Calculated properties

When PuNi3-type Ni$_{3}$Pr is calculated with DFT (r2SCAN), the heat of formation is -0.24 eV atom⁻¹.
We ran hybrid DFT (HSE06) on AlInO$_{3}$ (C2/m) and found that its heat of formation is -2.36 eV atom⁻¹.
We ran r2SCAN+rVV10 on NbWS4 (Pm) and found that its heat of formation is -1.06 eV atom⁻¹.
We ran DFT (r2SCAN) on Co$_{4}$Fe$_{3}$Si (I$\bar{4}$m2) and found that its heat of formation is -0.16 eV atom⁻¹.
When ordered ZnTe$_{0.75}$Se$_{0.25}$ (I$\bar{4}$2m) is calculated with r2SCAN+rVV10, the heat of formation is -0.59 eV atom⁻¹.
When sodium hexafluorobismuthate (R$\bar{3}$) is calculated with r2SCAN+rVV10, the heat of formation is -2.37 eV atom⁻¹.
We ran DFT (r2SCAN) on OsSn$_{11}$Ba$_{4}$O$_{16}$ (P1) and found that its heat of formation is -1.71 eV atom⁻¹.
When SnCa$_{3}$Se$_{4}$ (P4/mmm) is calculated with DFT (r2SCAN), the heat of formation is -1.84 eV atom⁻¹.